We ran r2SCAN on NiGaSi (#129) and found that its intraband plasma frequency is 7.20 eV, its RMS Fermi velocity is 9.68 ×10⁵ m/s, its ρλ is 9.65 ×10⁻¹⁶ Ω m², its smallest intraband plasma frequency is 6.55 eV, its Drude plasma energy (maximum over directions) is 7.50 eV and its ρλ along the most favorable axis is 8.88 ×10⁻¹⁶ Ω m².

When FePdSb$_6$ (#12) is calculated with r2SCAN, the minimum Fe–Sb interatomic distance is 2.52 Å and the minimum Pd–Sb interatomic distance is 2.65 Å.

We ran r2SCAN on Y$_2$CSb (#194) and found that its bulk modulus B$_0$ is 90 GPa.

When C$_{26}$H$_{22}$Br$_2$N$_2$O$_4$ (#2) is calculated with r2SCAN+rVV10, the effective electron mass at 16° to the [1$\bar{1}$1] direction is 1.8 m₀, the effective electron mass at 21° to the [110] direction is 8.3 m₀ and the effective electron mass at 6° to the [10$\bar{1}$] direction is 18 m₀.

We ran r2SCAN on MgNbZn$_6$ (#123) and found that its hyperbolic window width is 0.00 eV and its average interband ε₂ between 800 and 2500 nm is 39.

We ran r2SCAN on Sr4MgTi3O12 (Im-3m) and found that its stiffness coefficient c$_{11}$ is 291 GPa, its stiffness coefficient c$_{12}$ is 88.0 GPa and its stiffness coefficient c$_{44}$ is 78.8 GPa.

We ran r2SCAN on Cu$_4$ZnSn (#216) and found that its Sn 5p orbital occupancy per atom is 3.4 and its E$_F$-referenced center of mass of the occupied Sn 5p partial DOS is -3.85 eV.

When cesium bromodiiodide (#62) is calculated with r2SCAN+rVV10, the Br quadrupolar coupling magnitude is 242 MHz and the maximum bromine nuclear quadrupole resonance (NQR) frequency is 121 MHz.

We ran r2SCAN on MnCu$_5$Sn$_2$ (#123) and found that its Fermi-level density of states g(E$_F$) in the presence of SOC is 0.28 per eV per atom.

We ran r2SCAN+rVV10 on C$_{10}$H$_{14}$N$_2$O$_6$S$_2$ (#14) and found that its E(VB) − E(VB−1) is 0.08 eV.

When Cs$_3$Bi$_2$Br$_6$Cl$_3$ (#164) is calculated with r2SCAN+rVV10, the electron effective mass is 0.44 m₀.

We ran r2SCAN+U+rVV10 on KTlCo$_2$Cl$_6$ (#15) and found that its formation energy is -1.27 eV atom⁻¹.

We ran r2SCAN on intermetallic Ti6IrBi (Pm-3, no. 200) and found that its electric field gradient V$_{zz}$ at Ti is -4.90 ×10²¹ V/m², its asymmetry parameter η of the Ti EFG tensor is 0.08, its Ti quadrupolar coupling magnitude is 29.2 MHz and its maximum titanium nuclear quadrupole resonance (NQR) frequency is 6.26 MHz.

We ran r2SCAN+rVV10 on Sn2As2Te5 (P-3m1) and found that its rigidity modulus is 26.9 GPa, its Young's modulus E is 65.8 GPa, its Poisson's ratio σ is 0.22, its mass per unit volume is 6.42 g cm⁻³, its bulk modulus under hydrostatic loading is 37.3 GPa and its universal elastic anisotropy index is 2.4.

We ran r2SCAN+rVV10 on CsTlTe2 (I4/mcm) and found that its electron DOS effective mass is 0.27 m₀, its conduction-band effective DOS at 300 K is 3.5e+18 cm^-3, its energy distance from the lowest conduction band to the next is 1.40 eV, its effective hole mass is 0.97 m₀, its density of states effective mass of holes is 1.7 m₀ and its N$_v$ at 300 K is 5.8e+19 cm^-3.

When LiTaO3 (R3m) is calculated with r2SCAN, the average Bader volume of Li is 4.0 Å³, the average Bader volume of Ta is 9.2 Å³ and the average Bader volume of O is 16.0 Å³.

When Ta2Pd8Ga (Immm) is calculated with r2SCAN, the real part of the dielectric constant at a wavelength of 633 nm is 14 and the imaginary part of the dielectric function at 633 nm is 30.

We ran r2SCAN on Ba$_2$UBe$_2$P$_4$ (#12) and found that its orbital-resolved DOS at E$_F$ for Ba 5d (eV⁻¹ per Ba atom) is 0.11, its orbital-resolved DOS at E$_F$ for U 6d (eV⁻¹ per U atom) is 0.082, its orbital-resolved DOS at E$_F$ for U 5f (eV⁻¹ per U atom) is 0.92 and its orbital-resolved DOS at E$_F$ for P 3p (eV⁻¹ per P atom) is 0.027.

We ran r2SCAN on Co$_2$IrGa$_3$ (#123) and found that its ρλ product along the least favorable axis is 33.2 ×10⁻¹⁶ Ω m².

When CuIn$_2$AsS$_2$ (#119) is calculated with r2SCAN, the Pugh's ductility index (B/G) is 2.51, the longitudinal speed of sound is 4.48 km s⁻¹, the transverse elastic wave velocity v$_t$ is 2.28 km s⁻¹, the Debye velocity is 2.56 km s⁻¹, the Debye temp. is 266 K and the minimum lattice thermal conductivity κ$_{min}$ is 0.61 W/m-K.

When LaPd$_4$Zn$_2$Al (#166) is calculated with r2SCAN, the minimum Pd–Al interatomic distance is 2.50 Å, the minimum Pd–Zn interatomic distance is 2.56 Å and the minimum La–Pd interatomic distance is 3.10 Å.

We ran r2SCAN+U on Eu2Co3O8 (C2/m) and found that its Eu 5d orbital occupancy per atom is 1.1, its occupied Eu 5d band centre relative to the VBM is -3.40 eV, its Eu 4f orbital occupancy per atom is 6.3, its occupied Eu 4f band centre relative to the VBM is -0.66 eV, its Co 3d orbital occupancy per atom is 7.1 and its occupied Co 3d band centre relative to the VBM is -2.71 eV.

When Ti$_2$RhSi$_2$ (#12) is calculated with r2SCAN, the orbital-resolved DOS at E$_F$ for Ti 3d (eV⁻¹ per Ti atom) is 1.18, the orbital-resolved DOS at E$_F$ for Rh 4d (eV⁻¹ per Rh atom) is 0.46 and the orbital-resolved DOS at E$_F$ for Si 3p (eV⁻¹ per Si atom) is 0.15.

We ran r2SCAN on La2YCuS5 (Pnma) and found that its stiffness coefficient c$_{44}$ is 44.2 GPa, its stiffness coefficient c$_{55}$ is 30.0 GPa and its stiffness coefficient c$_{66}$ is 39.4 GPa.

We ran r2SCAN on Ca$_2$CuZn$_3$Ge$_4$ (#115) and found that its volume-normalised absorption cross-section of a small spherical particle in water over 400–700 nm is 14 μm²/μm³ and its volume-normalised absorption cross-section of a small spherical particle in water over 700–1350 nm is 4.8 μm²/μm³.

When Y3Mg3CuAgZn (P-6) is calculated with r2SCAN, the stiffness coefficient c$_{11}$ is 89.7 GPa, the stiffness coefficient c$_{12}$ is 39.6 GPa, the stiffness coefficient c$_{13}$ is 53.9 GPa, the stiffness coefficient c$_{33}$ is 78.0 GPa and the stiffness coefficient c$_{44}$ is 43.2 GPa.

When La7Mo7O30 (R-3) is calculated with r2SCAN+U, the stiffness coefficient c$_{11}$ is 185 GPa, the stiffness coefficient c$_{12}$ is 71.7 GPa, the stiffness coefficient c$_{13}$ is 66.8 GPa, the stiffness coefficient c$_{33}$ is 266 GPa, the stiffness coefficient c$_{44}$ is 44.1 GPa and the stiffness coefficient c$_{14}$ is -1.9 GPa.

When VO2 (P-1) is calculated with r2SCAN+U, the valence band edge splitting ΔE$_v$ between spin channels is 1.67 eV and the onset of opposite-spin states above the bottom of the conduction band is 0.86 eV.

We ran r2SCAN on CaCuRhF$_6$ (#102) and found that its Cu quadrupolar coupling magnitude is 5.45 MHz, its maximum copper nuclear quadrupole resonance (NQR) frequency is 3.05 MHz, its electric field gradient V$_{zz}$ at Rh is 3.42 ×10²¹ V/m² and its asymmetry parameter η of the Rh EFG tensor is 0.06.

When SrMgPt$_2$Zn$_2$ (#164) is calculated with r2SCAN, the ε$_2$ at 0.5 eV excluding the intraband (Drude) term is 52, the ε$_2$ at 0.75 eV excluding the intraband (Drude) term is 50, the ε$_2$ at 1 eV excluding the intraband (Drude) term is 39, the ε$_2$ at 1.25 eV excluding the intraband (Drude) term is 22, the ε$_2$ at 1.5 eV excluding the intraband (Drude) term is 11 and the ε$_2$ at 2 eV excluding the intraband (Drude) term is 11.

When SrAg$_5$ (#191) is calculated with r2SCAN, the average Bader volume of Sr is 20.3 Å³ and the average Bader volume of Ag is 21.9 Å³.

When La5Pb3Se (P63/mcm) is calculated with r2SCAN, the Pb local moment is -0.05 μ_B.